{"compound": "tetragonal MgPtAl", "space_group": "P4/nmm", "method": "r²SCAN", "density [g/cm^3]": 7.82, "decomposition energy (negative if stable) [meV per atom]": 74, "cohesive energy of the solid [eV atom⁻¹]": 4.51, "D(EF) [per eV per atom]": 0.35}
{"compound": "rhombohedral La2MgNiO6", "space_group": "R-3", "method": "r2SCAN+U", "formation energy [eV atom⁻¹]": -2.83}
{"compound": "orthorhombic Li2CdCl4", "space_group": "Cmmm", "method": "an optimally tuned hybrid with spin-orbit coupling", "calculated Eg [eV]": 7.24}
{"compound": "RbYSe2", "space_group": "R-3m", "system": "As on Se's site", "method": "r2SCAN+rVV10, against HSE06's band edges", "acceptor ionization energy ΔEA from the valence band edge [eV]": 1.17}
{"compound": "tetragonal Pt2NiGa", "space_group": "P4/mmm", "system": "no spin", "method": "r²SCAN", "cell volume per atom [Å³ per atom]": 13.7}
{"compound": "trigonal Rb3GdV2O8", "space_group": "P-3m1", "method": "r²SCAN", "formation energy [eV atom⁻¹]": -2.77}
{"compound": "Cs2LiScCl6", "space_group": "P-3m1", "method": "r2SCAN+rVV10", "density [g/cm^3]": 3.22, "decomposition energy (negative if stable) [meV per atom]": 6, "cohesive energy of the solid [eV atom⁻¹]": 3.99}
{"compound": "GaSe doped to 10^15.3 cm⁻³ with phosphorus and grown at 600 °C with the anion chemical potential a fraction 0 of the way from the anion-poor to the anion-rich limit", "method": "Our DFT code (r2SCAN)", "log₁₀(p/cm⁻³)": 15.10, "acceptor ionisation energy [eV]": 0.193, "log10 of the compensating charge concentration in cm⁻³": 14.24, "log10 dopant solubility [cm^-3]": 16.98, "thermodynamic supersaturation [eV]": -0.416}
{"compound": "tetragonal Sc2Ni2SnSb(001) surface", "space_group": "P-4m2", "method": "r²SCAN", "remark": "on the Ni side of (001), nearest to Ni", "r2SCAN dissociative adsorption energy of CH4 (adjacent fragments) [eV]": -0.41}
{"compound": "ZrIr4PtAl2", "space_group": "P4/mmm", "system": "(113) surface", "method": "r²SCAN", "E_surf [J/m²]": 2.54}
{"compound": "anti-K2NiF4-type Ca4Bi2O", "method": "HSE", "calculated Eg [eV]": 1.42}
{"compound": "+0.6%-strained Si containing 5×10¹⁶ B atoms/cm³", "method": "VASP (r2SCAN)", "remark": "the next with an even envelope", "energy separation to the next level [meV]": 24.8}
{"compound": "rock-salt LuN", "method": "GGA-PBE", "density [g/cm^3]": 11.62, "decomposition energy (negative if stable) [meV per atom]": -1335, "cohesive energy of the solid [eV atom⁻¹]": 6.48, "D(EF) [per eV per atom]": 0.02, "measured": "density = 11.59 g/cm³ (cubic, theoretical)"}
{"compound": "rhombohedral Y3Ni7B2(0001) surface", "space_group": "R-3m", "method": "PET-MAD", "ETS for N2 dissociation (relaxed and evaluated with an ML potential) [eV]": -0.37, "non-dissociative N2 adsorption energy for structures optimised and evaluated with a machine-learning interatomic potential [eV]": -1.59, "E_ads(dissociated N2, adjacent fragments, MLIP//MLIP) [eV]": -1.80}
{"compound": "RhPtGe", "space_group": "Pnma", "system": "(301) surface", "method": "r²SCAN", "E_surf [J/m²]": 1.67}
{"compound": "monoclinic YCuSe2", "space_group": "P2/m", "method": "HSE", "calculated direct band gap [eV]": 1.98}
{"compound": "orthorhombic Zn3(BO3)2", "space_group": "Pnnm", "method": "r²SCAN", "magnetic moment per atom [μB/atom]": 0.00}
{"compound": "AcPt", "space_group": "Pm-3m", "method": "GGA-PBE", "density [g/cm^3]": 12.89, "decomposition energy (negative if stable) [meV per atom]": 145, "cohesive energy of the solid [eV atom⁻¹]": 5.60, "D(EF) [per eV per atom]": 0.67}
{"compound": "GaAs doped to 10^17 cm⁻³ with zinc and grown at 800 °C with the anion chemical potential a fraction 0 of the way from the anion-poor to the anion-rich limit", "method": "Our DFT code (r2SCAN)", "log₁₀(p/cm⁻³)": 17.44, "log10 dopant solubility [cm^-3]": 19.81, "thermodynamic supersaturation [eV]": -0.970}
{"compound": "tetragonal ThPtGe2Si", "space_group": "I4mm", "method": "r2SCAN+rVV10", "calculated Eg [eV]": 0.00}
{"compound": "tetragonal TlBeF5", "space_group": "I-4", "method": "r2SCAN+rVV10", "largest principal effective mass of holes [mₑ]": 41.73, "energy separation between the highest and second-highest valence bands at the VBM k-point [eV]": 0.32, "minimum CB to CB+1 separation ΔE_min around the CBM [eV]": 5.00, "minimum energy spacing between the highest and second-highest valence bands near the band edge [eV]": 0.19}
{"compound": "hexagonal HfTi2(0001) surface", "space_group": "P6/mmm", "method": "r²SCAN", "E_surf [J/m²]": 2.17}
{"compound": "cubic UO3", "space_group": "Pm-3m", "method": "r²SCAN", "density [g/cm^3]": 6.69, "decomposition energy (negative if stable) [meV per atom]": 15, "cohesive energy of the solid [eV atom⁻¹]": 6.72, "measured": "density = 6.69 g/cm³ (δ, cubic)"}
{"compound": "monoclinic SrSeO3", "space_group": "P21/m", "method": "HSE", "calculated direct band gap [eV]": 4.96}